Within HSE03+SOC, a V_Zr^0 center in tetragonal ZrTaSi in P4/nmm (24 atoms per supercell) is found to have a density of states N(E) averaged over approximately E_F ± 0.4 eV of 0.488 states/eV per atom.